First-principles data

AlN [P63mc], ordered alloy with B on 1 of 4 Al sites, wurtzite structure, neutral Al3BN4 cell of symmetry P3m1, B fills whole (0001) planes, in tension along [0001], other stresses relaxed; r2SCAN; shortest Al-N distance (among the unstrained crystal's neighbours, at the highest stress): 1.86 Å; longest Al-N distance (among the unstrained crystal's neighbours, at the highest stress): 2.25 Å; shortest B-N distance (among the unstrained crystal's neighbours, at the highest stress): 1.7 Å; longest B-N distance (among the unstrained crystal's neighbours, at the highest stress): 1.79 Å